DFT results

formula	space group	theory	longitudinal speed of sound in a polycrystal [km/s]	transverse speed of sound in a polycrystal [km/s]	elastic Debye temperature [K]	experimental value
Pb6TeS2Se3	Cm	GGA-PBE	2.539	1.443	151.1	-
Si4Sn3Ge	P-43m	r²SCAN	5.419	3.237	361.4	-
Ca3CO	Pm-3m	LDA	7.408	4.510	573.7	-
Na4Mg4Sb3P	Cm	GGA-PBEsol	3.711	2.148	229.1	-
Zn3CdO4	P-43m	WC	5.890	2.539	365.2	-
Ga5AlP2NAs3	Pm	GGA-PBEsol	5.486	3.101	380.2	-
In2AlGaSb4	I-42m	GGA-PBEsol	3.832	2.126	222.9	-
galena (PbS)	-	GGA-PBEsol	3.641	2.040	228.9	longitudinal speed of sound 3450 m/s (300 K, ultrasonic pulse-echo), transverse speed of sound 1900 m/s, or 1.9 km/s (300 K, ultrasonic pulse-echo), Debye temperature 227 K (200 K, calorimetric)